Calculated properties

r2SCAN+rVV10 predicts that a Pbcn ZrO$_{2}$ (111) slab in vacuum (5 cation layers) (indexing cell: 5.0 × 5.6 × 5.2 Å, in-plane lattice: relaxed, reference area: as cut, surfaces: bare) (remark: not checked against measurements; the Pbcn crystal isn't quite a minimum; the film left that phase as it relaxed, and what it became depends on the search) has a mean bond length in cation plane 1 from each surface, averaged over both sides of 2.146 Å, a mean bond length in cation plane 2 from each surface, averaged over both sides of 2.133 Å and a mean bond length in cation plane 3 from each surface, averaged over both sides of 2.133 Å.
r2SCAN+rVV10 predicts that an antipolar o-HfO$_{2}$ (010) film (Pbca, freestanding, 6 cation layers thick) (indexing cell 10.0 × 5.2 × 5.0 Å, biaxial strain: -3%, adsorbates: none) (remark: not checked against measurements) has a mean bond length in cation plane 1 from each surface, averaged over both sides of 2.030 Å, a mean bond length in cation plane 2 from each surface, averaged over both sides of 2.108 Å and a mean bond length in cation plane 3 from each surface, averaged over both sides of 2.114 Å.
r2SCAN+rVV10 gives a vacuum-separated Hf$_{0.5}$Zr$_{0.5}$O$_{2}$ (100) slab containing 6 cation layers and constructed from the monoclinic structure (space group P21/c) (Hf/Zr alternating plane by plane, after adsorption of 2 H$_{2}$O per side per 27 Å² cell) (remark: not checked against measurements) a mean bond length in cation plane 1 from each surface, averaged over both sides of 2.138 Å, a mean bond length in cation plane 2 from each surface, averaged over both sides of 2.133 Å and a mean bond length in cation plane 3 from each surface, averaged over both sides of 2.134 Å.